First-principles data

| Compound | Symmetry | System | Method | Result |
|---|---|---|---|---|
| InAg<sub>2</sub>Ca | - | thin film exposing the (10-10) face, thickness t ≈ 8 Å (ordered-cell indices), Cd substitution at the outermost Ag sites | hybrid DFT (HSE06) | density of states within about 0.2 eV of the Fermi level 0.383 states/eV per atom |
| YTi2Co3 | P4/mmm | (110) surface, 4.2 Å film | DFT (PBEsol) | density of states within about 0.2 eV of the Fermi level 0.957 states/eV per atom |
| VWTaC3 | P3m1 | - | r²SCAN+SOC | density of states within about 0.2 eV of the Fermi level 0.483 states/eV per atom |
| ZrY<sub>2</sub>N<sub>3</sub> | P-3m1 | (10-10) surface, 5.8 Å thick | hybrid DFT (HSE06) | density of states within about 0.2 eV of the Fermi level 0.266 states/eV per atom |
| HoSb (holmium antimonide) | Fm-3m | (1 1 0) surface, 4.3 Å thick | DFT-LDA | density of states within about 0.2 eV of the Fermi level 9.089 states/eV per atom; spin polarisation near the Fermi level -93.49 %; largest spin moment on one atom 3.581 μB |
| ScGeTe | P4/nmm | (1 0 0) surface, 13.4 Å thick | DFT (r2SCAN) | density of states within about 0.2 eV of the Fermi level 0.533 states/eV per atom |
| YScSb | P4/nmm | (100) surface, 8.6 Å film | DFT (r2SCAN) | density of states within about 0.2 eV of the Fermi level 1.136 states/eV per atom |
| Zr<sub>4</sub>CSb<sub>2</sub>As | - | thin film exposing the (11-20) face, roughly 7 Å in thickness, outermost Sb sites occupied by P | DFT (r2SCAN) | density of states within about 0.2 eV of the Fermi level 0.629 states/eV per atom |
| ScSrAs | P4/nmm | - | DFT (PBEsol) | density of states within about 0.2 eV of the Fermi level 0.860 states/eV per atom; shear modulus (Hill average) 22.16 GPa; Young's modulus (Hill average) 50.80 GPa; elastic constant C11 88.37 GPa; elastic constant C12 17.64 GPa; elastic constant C13 9.80 GPa |
| NiCo<sub>2</sub>Ta | I-4m2 | (1 0 0) surface, 5.4 Å thick | DFT (PBEsol) | density of states within about 0.2 eV of the Fermi level 1.437 states/eV per atom; spin polarisation near the Fermi level -32.85 %; largest spin moment on one atom 1.502 μB |
| Al<sub>2</sub>AuBaGe | I4mm | (1 0 0) surface, 13.3 Å thick | DFT (r2SCAN) | density of states within about 0.2 eV of the Fermi level 0.428 states/eV per atom |
| InRu<sub>3</sub>Sc<sub>2</sub> | Cmmm | - | DFT (PBEsol) | density of states within about 0.2 eV of the Fermi level 0.943 states/eV per atom; shear modulus (Hill average) 68.97 GPa; Young's modulus (Hill average) 181.9 GPa; Poisson's ratio (Hill average) 0.319; longitudinal speed of sound in a polycrystal 5.424 km/s; transverse speed of sound in a polycrystal 2.798 km/s |
| UIr3 | Pm-3m | (111) surface, 9.2 Å film | r²SCAN+SOC | density of states within about 0.2 eV of the Fermi level 1.213 states/eV per atom |
| L12 Pt3Sn | Pm-3m | (311) surface, 3.6 Å film | hybrid DFT (HSE06) | density of states within about 0.2 eV of the Fermi level 0.554 states/eV per atom |
| Bi<sub>2</sub>NiAu | P-3m1 | (10-10) surface, 11.3 Å thick | vdW-DF3-opt1 | density of states within about 0.2 eV of the Fermi level 0.494 states/eV per atom |
| Al<sub>3</sub>Ir<sub>2</sub>Mn | P4/mmm | (1 0 1) surface, 11.2 Å thick | HSE12 | density of states within about 0.2 eV of the Fermi level 0.213 states/eV per atom; spin polarisation near the Fermi level -13.50 %; largest spin moment on one atom 4.226 μB |
| SnAs | I4mm | (100) surface, 9.9 Å film | hybrid DFT (HSE06) | density of states within about 0.2 eV of the Fermi level 0.380 states/eV per atom |
| Nb<sub>2</sub>Ti<sub>4</sub>CN<sub>5</sub> | C2/m | (1 0 0) surface, 9.1 Å thick | DFT (r2SCAN) | density of states within about 0.2 eV of the Fermi level 0.444 states/eV per atom |
| SbSe | C2/m | sheet, 1 layer | rev-vdW-DF2 | density of states within about 0.2 eV of the Fermi level 0.022 states/eV per atom |
| Zn<sub>5</sub>Mn<sub>2</sub> | - | thin film exposing the (001) face, approximately 10 Å in thickness, {11-23}-oriented in the parent hexagonal frame, chromium in place of the outermost manganese | DFT-LDA | density of states within about 0.2 eV of the Fermi level 0.592 states/eV per atom; spin polarisation near the Fermi level -20.77 %; largest spin moment on one atom 4.109 μB |
| SnRh<sub>8</sub> | I4/mmm | - | AM05 | density of states within about 0.2 eV of the Fermi level 1.612 states/eV per atom |
| InZn<sub>2</sub>La | Pmma | (0 0 1) surface, 15.3 Å thick | DFT (r2SCAN) | density of states within about 0.2 eV of the Fermi level 0.469 states/eV per atom |
| SnAlZn<sub>2</sub>Ba | I4mm | (1 0 0) surface, 4.6 Å thick | DFT (PBEsol) | density of states within about 0.2 eV of the Fermi level 0.542 states/eV per atom |
| AuAg3 | Cmcm | (001) surface, 9.4 Å film | DFT (r2SCAN) | density of states within about 0.2 eV of the Fermi level 0.241 states/eV per atom |